We ran HSE06 on Bi2CeCs3Se6 [C2/m] and found that its theoretical least direct gap is 2.58 eV.